First-principles data

At the PBEsol level, rocksalt HfC (uniaxial [110] strain of +1.5%) (remark: without LO-TO splitting) shows a top optical phonon of 460 cm-1.
At the HSE06 level, monoclinic Rb2CsKAg4S4 in No. 12 ((100) in-plane biaxial strain of -1%) shows a lowest optical phonon at the zone centre (negative if imaginary) of 43.50 cm⁻¹.
At the PBEsol level, Ga6P2As3Sb in P3m1 shows a volume of 22.7 Å³/atom.
At the r2SCAN level, Ti2NbV2Fe in C2/m (-1.5% biaxial strain in the (100) plane) shows a lattice constant a of 8.392 Å, a lattice constant b of 5.048 Å, a lattice constant c of 4.843 Å, a density of 6.487 g/cm³, a mean distance to the nearest neighbour of 2.558 Å and a shortest distance from Ti to its first shell of neighbours of 2.803 Å.
According to GAM, rhombohedral TaWMoAs3 in No. 146 (remark: doubtful: it relaxed to a cell whose proportions differ from the given one's by over 8%) has a volume of 15.9 Å³/atom.
At the r2SCAN level, trigonal SnSi2 in No. 156 ((0001) in-plane biaxial strain of +1.2%) shows a strain normal to the (0001) plane of -0.492 %.
At the PBEsol level, ReO3 in P4/mmm shows a density of states within about 0.4 eV of the Fermi level of 0.216 states/eV per atom and an energy relative to the Pm-3m structure of -3.19 meV/atom.
At the PBEsol level, cubic Cs3TaS4 in No. 217 (lattice parameters set to Tl3TaS4 values) shows a calculated band gap of 2.52 eV.
At the HSE06 level, orthorhombic Cu3VS2Te2 in No. 35 (remark: doubtful: it includes the strain energy of another functional's geometry) shows an energy of formation of -0.53 eV/atom.
At the LDA level, hexagonal YHCl2 in No. 194 shows a hole mass (harmonic mean over directions) of 1.503 m_e.
At the evGW0@PBEsol level, rhombohedral AgIrS2 in No. 160 shows a calculated smallest direct gap of 0.733 eV.
At the r2SCAN level, monoclinic Si3C2 in No. 8 shows a lattice constant a of 17.97 Å, a lattice constant b of 2.940 Å, a lattice constant c of 4.668 Å, a density of 3.018 g/cm³, a mean distance to the nearest neighbour of 1.854 Å and a β of the conventional cell of 104.9 °.
At the MACE-MPA-0 (machine-learned potential) level, Ir2InPb in P4/mmm shows a volume of 18.3 Å³/atom.
At the MACE-MPA-0 (machine-learned potential) level, rhombohedral SrMgTl2Cl6 in No. 148 shows an elastic constant C44 of 10.17 GPa, a Poisson's ratio (Hill average) of 0.325, a longitudinal speed of sound in a polycrystal of 2.903 km/s, a transverse speed of sound in a polycrystal of 1.479 km/s and an elastic Debye temperature of 158.7 K.
At the r²SCAN+rVV10 level, rhombohedral Sn2Ge3SeTe4 in No. 160 shows a lowest optical phonon at the zone centre (negative if imaginary) of 34.02 cm⁻¹.
According to vdW-DF3-opt1, SnGe in P-3m1 (at 4 GPa) has a calculated band gap of 0.00 eV.
At the AM05 level, NbMoGe2Si2 in Amm2 shows a calculated band gap of 0.00 eV.
According to HSE06+D3(BJ), GeInSbSe in P3m1 (on the lattice of GeGaSbSe) has a calculated band gap of 0.22 eV.
According to r2SCAN, tetragonal Ba2Sr2Zn in No. 123 has a density of states within about 0.2 eV of the Fermi level of 1.228 states/eV per atom, a Drude plasma energy (mean over directions) of 2.254 eV, a Drude plasma energy (in the basal plane) of 2.194 eV, a Drude plasma energy (along c) of 2.369 eV, a resistivity times mean free path, ρλ (mean over directions) of 31.82 10⁻¹⁶ Ω m² and a resistivity times mean free path, ρλ (in the basal plane) of 35.62 10⁻¹⁶ Ω m².
At the r²SCAN+SOC level, tetragonal LaCuAl3 in No. 107 shows a density of states within about 0.2 eV of the Fermi level of 0.261 states/eV per atom.
At the LDA level, hexagonal MgSn5 in No. 189 (uniaxial [0001] strain of +2.25%) (remark: doubtful) shows an energy relative to the unstrained cell of 2.738 meV/atom.
At the r2SCAN level, monoclinic YSc2AlInN5 in No. 8 shows a volume of 11.8 Å³/atom.
At the revTPSS level, YAg2Ga2 in I4/mmm shows a density of states within about 0.2 eV of the Fermi level of 0.530 states/eV per atom.
At the r²SCAN+D3(BJ) level, monoclinic InGeS3 in No. 12 shows a volume of 22.6 Å³/atom.
According to PBEsol, Sr3AsFBr2 in P4/mmm has an energy of formation of -2.10 eV/atom.
According to GW (G0W0@HSE06), tetragonal GaAl5P6 in No. 115 (at 4 gigapascals) has a calculated smallest direct gap of 2.404 eV.
At the mTASK level, monoclinic Pb4Cd2S3Se3 in No. 12 (uniaxial [010] strain of +1.5%) shows a calculated band gap of 1.30 eV.
At the r²SCAN+D3(BJ)+SOC level, orthorhombic HfZrTi2N4 in No. 25 shows a density of states within about 0.2 eV of the Fermi level of 0.277 states/eV per atom.
According to optB88-vdW, monoclinic HfS3 in No. 11 (uniaxial [010] strain of -1.5%) has a calculated band gap of 0.98 eV. When unstrained HfS3 (ZrSe3 type, P21/m) is measured, the optical gap is 2.8 eV (optical absorption).
According to r2SCAN, orthorhombic ScCoMnGe2 in No. 22 has a lattice constant a of 5.394 Å, a lattice constant b of 5.393 Å, a lattice constant c of 10.62 Å, a density of 6.539 g/cm³, a mean distance to the nearest neighbour of 2.508 Å and a mean distance from Mn to its 4 nearest neighbours of 2.397 Å.
At the PBEsol level, tetragonal RbBrF in No. 139 shows a static permittivity of 8.7.
According to AM05, orthorhombic NbW3 in No. 71 (at 8 gigapascals) has a volume of 15.5 Å³/atom.